Experiment gives CoS (α) a formation enthalpy of -0.429 eV/atom (298 K). At the MACE-MPA-0 (machine-learned potential) level, cobalt(II) sulfide (CoS) (P6_3/mmc) shows a formation energy of -0.2 eV per atom.